DFT results

| crystal | symmetry | case | theory | remark | result | experiment |
|---|---|---|---|---|---|---|
| ordered Sn$_{0.5}$Ge$_{0.5}$S$_{0.25}$Se$_{0.75}$ | Pm | - | rev-vdW-DF2 | - | distance from germanium to the closest atom in its first coordination shell 2.440 angstrom; first-shell Ge bond distance (max.) 2.648 angstrom | - |
| Pt-Fe-Ni compound PtFeNi$_6$ | Cmmm | - | SevenNet-0 (machine-learned potential) | - | incompressibility 213 GPa | - |
| ordered MnS$_{0.5}$Se$_{0.5}$ | P3m1 | +1.6% (10$\bar{1}$0) biaxial strain, out-of-plane dimension fixed | PBEsol | not the ground state | average Fermi velocity 1.632 10⁵ m/s; maximum spin magnetic moment on a single atom 4.255 μB; energy relative to the unstrained structure 2.622 meV per atom; average in-plane stress (tensile positive) 1.660 GPa | - |
| bronze-phase titanium(IV) oxide | - | +1.5% [010] uniaxial strain | Buckingham (force field) | - | energy relative to the unstrained structure 2.414 meV per atom; stress along the uniaxial loading direction (positive for tension) 4.264 GPa | - |
| ordered Zr$_{0.25}$Hf$_{0.75}$Si | Pmm2 | - | PET-OMat-S (machine-learned potential) | - | V/N 17.9 Å^3/atom | - |
| ordered Hf$_{0.5}$Ti$_{0.5}$Ge | Pmma | (001) in-plane biaxial strain of -0.75% | PBE | - | V/N 17.5 Å^3/atom | - |
| sodium metatantalate | R3c | - | PBEsol | without LO-TO splitting | ω$_{max}$(Γ) 938 cm⁻¹ | - |
| zinc(II) sulfide | P6$_3$mc | +2% (0001) biaxial strain, out-of-plane dimension fixed | PBEsol | - | hole conductivity effective mass (directional harmonic mean) 0.357 m_0; energy relative to the unstrained structure 8.069 meV per atom; average in-plane stress (tensile positive) 3.482 GPa | unstrained ZnS (phase not stated): hole mass 0.58 m_e (300 K, zincblende and wurtzite not distinguished) |
| GeSi$_6$C$_7$ | R3m | under uniaxial strain of +1% in the [11$\bar{2}$0] direction, other dimensions fixed | HSE06+D3(BJ) | - | calculated direct gap E$_g$,dir 4.084 eV | - |
| ordered TiSe$_{0.75}$Te$_{1.25}$ | Pm | fixed Mo$_4$Se$_3$Te$_5$ cell | LDA | - | calculated energy gap 0.00 eV | - |
| MnFePtNi9 | P4mm | +1.5% shear strain between [001] and [110] | PBEsol | - | magnetization M 0.98 μB per atom | - |
| GeSi2N4 | Pm | +1% biaxial strain in the (001) plane | GFN1-xTB (tight binding) | doubtful | conduction-band effective mass 0.86 m_0 | - |
| GaBP$_2$ | P$\bar{4}$m2 | fixed InBP$_2$ cell | PBEsol+D3(BJ) | without LO-TO splitting | ω$_{max}$(Γ) 604 cm⁻¹ | - |
| magnesium monoxide | P6$_3$mc | - | PBE | - | density 2.740 g/cm^3; average nearest-neighbor distance 1.992 angstrom; lattice parameter along the a axis 3.270 angstrom; unit cell dimension c 15.83 angstrom; average distance from the O site to its 4 nearest neighbors 1.995 angstrom | MgO (periclase, Fm-3m): density 3.58 g/cm³ (298 K) |
| AgCd2AlS4 | Pmn21 | +1% biaxial strain in the (001) plane | MACE-MPA-0 (machine-learned potential) | - | energy relative to the unstrained structure 1.337 meV per atom; average in-plane stress (tensile positive) 0.881 GPa | - |
| ordered Sn$_{0.5}$Ge$_{0.5}$SSe | Pm | - | PBE+D3(BJ) | - | distance from selenium to the closest atom in its first coordination shell 2.561 angstrom; first-shell Se bond distance (max.) 2.677 angstrom | - |